Computed values

With DFT (r2SCAN), we obtain for diamond cubic Si in Fd-3m a highest zone-center phonon frequency of the computed cell of 518.1 cm⁻¹.